## KCuMoN2 (P-4m2)
DFT (PBEsol) results
density of states within about 0.2 eV of the Fermi level: 0.564 states/eV per atom

## monoclinic NiCoFe4 (Pm)
PW91 results
density of states within about 0.2 eV of the Fermi level: 0.935 states/eV per atom
spin polarisation near the Fermi level: -28.15 %
largest spin moment on one atom: 2.500 μB

## trigonal ordered TiS1.5Te0.5 (P3m1), lattice fixed to that of Mo2S3Te
DFT (PBE) results
density of states within about 0.2 eV of the Fermi level: 0.685 states/eV per atom
spin polarisation near the Fermi level: 31.22 %
largest spin moment on one atom: 0.424 μB

## CoCuGe2 (Pmn21), +0.5% biaxial strain in the (100) plane
r2SCAN meta-GGA results
density of states within about 0.2 eV of the Fermi level: 0.369 states/eV per atom

## orthorhombic ordered Hf0.5Ti0.5Ge (Pmma), uniaxial strain ∥ [001]: -2.4%
DFT (PBE) results
density of states within about 0.2 eV of the Fermi level: 0.488 states/eV per atom

## rhombohedral ordered Si2.5Ge0.5C2 (R3m)
MS2 results
remark: doubtful
density of states within about 0.2 eV of the Fermi level: 0.181 states/eV per atom

## orthorhombic ordered Zr0.5Ti0.5Si (Pmn21)
TPSS results
remark: doubtful: the average over energy may be far from the value at the Fermi level itself, and can even change the other way
density of states within about 0.2 eV of the Fermi level: 0.294 states/eV per atom

## rhombohedral In2NSe (R-3m)
PW91 results
density of states within about 0.2 eV of the Fermi level: 0.256 states/eV per atom
mean Fermi velocity: 9.218 10⁵ m/s

## hexagonal RhFeGe (P-62m), shear strain of +4.5% between the [11-20] and [1-100] directions
LAK results
density of states within about 0.2 eV of the Fermi level: 0.484 states/eV per atom
spin polarisation near the Fermi level: -64.15 %
largest spin moment on one atom: 3.152 μB

## trigonal GeSi4C (P3m1)
DFT (PBEsol) results
density of states within about 0.2 eV of the Fermi level: 0.144 states/eV per atom

## Fe2Co3Ni3 (P-4m2)
DFT (PBEsol) results
density of states within about 0.2 eV of the Fermi level: 0.774 states/eV per atom
spin polarisation near the Fermi level: -50.62 %
largest spin moment on one atom: 2.691 μB

## tetragonal ZrZn4Sb2As2 (P4/mmm)
r2SCAN+SOC results
density of states within about 0.2 eV of the Fermi level: 0.270 states/eV per atom

## monoclinic ordered AlW0.5Mo0.5 (C2/m)
DFT (PBEsol) results
density of states within about 0.2 eV of the Fermi level: 0.514 states/eV per atom
mean Fermi velocity: 6.466 10⁵ m/s

## CrSSe (P3m1), -4.5% biaxial strain in the (0001) plane
DFT (PBEsol) results
density of states within about 0.2 eV of the Fermi level: 0.710 states/eV per atom
mean Fermi velocity: 2.568 10⁵ m/s
spin polarisation near the Fermi level: 74.57 %
largest spin moment on one atom: 2.136 μB

## hexagonal GaMgNi4 (P-6m2), P = 10 GPa
revPBE results
density of states within about 0.2 eV of the Fermi level: 0.760 states/eV per atom

## tetragonal ordered W0.875Mo0.125 (P-4m2)
PW91 results
density of states within about 0.2 eV of the Fermi level: 0.403 states/eV per atom